Simulation summary

Formula & Case & Functional & Remark & log10 of the net rate per site in s⁻¹ at 150 °C, ignoring competing reactions & log10 of the net rate per site in s⁻¹ at 250 °C, ignoring competing reactions & log10 of the net rate per site in s⁻¹ at 350 °C, ignoring competing reactions \\
\hline
clean Mo(110) & reaction Ru(EtCp)2 → Ru(EtCp)* + EtCp* (Ru(EtCp)2 = bis(ethylcyclopentadienyl)ruthenium) at a full inhibitor layer of butylphosphonic acid (bound by BuPO3H2 → PC4H10O3* + ½ H2; 5.9 per nm²), less one molecule per cell,, 1.54 nm² supercell, gas pressure 10 Pa & transition-state theory on rev-vdW-DF2//r²SCAN+rVV10 & not checked against measurements; a surface atom is drawn up, over an unknown barrier; from a constrained structure, not a true saddle; its electronic state is in doubt; the final products' energy is unknown; the reference layer relaxed to a lower form; with estimated vibrations & -100.5 & -81.6 & -68.7 \\